We ran r2SCAN meta-GGA on SrGa4 [I4/mmm] and found that its magnetic moment is 0.00 Bohr magnetons per atom.